Simulation summary

## 4H-SiC (P63mc), Be on Si's site next to F on C's site, 4H polytype, charge 0, spin 1/2, on the hexagonal site of Si and the quasi-cubic site of C, about C1 symmetry, nucleus: Si with 4 C at 1.84 to 1.91 Å, 3.12 Å from the atom with the most spin
HSE06 results
remark: this charge is never the stable one; the isotropic part lacks core polarization
²⁹Si Fermi contact term: -75.0 MHz
axial component b of the ²⁹Si hyperfine tensor (A∥ = a + 2b): -1.34 MHz

## Si-I, gallium at a substitutional site adjacent to an interstitial manganese atom (Ga_Si–Mn_i), charge +1, spin 5/2, about C3v symmetry, nucleus: Si with 4 Si at 2.36 to 2.42 Å and 1 Mn at 2.82 Å, 2.82 Å from the atom with the most spin, mean of 3 alike
DD-PBE0 on HSE06 geometries results
remark: the isotropic part lacks core polarization
²⁹Si Fermi contact term: -4.09 MHz
axial component b of the ²⁹Si hyperfine tensor (A∥ = a + 2b): -0.99 MHz